Simulation summary

wurtzite Al₀.₆₇Sc₀.₃₃N doped with 8.33% La on the cation sites, (0001) film, in-plane biaxial strain -2%, a single quasi-random Al₂₈Sc₁₆La₄N₄₈ configuration; DFT (PBEsol) (remark: the same calculation in r2SCAN+rVV10 missed its lab check); high-frequency relative permittivity ε∞ perpendicular to c 5.99; ε∞,∥ 6.12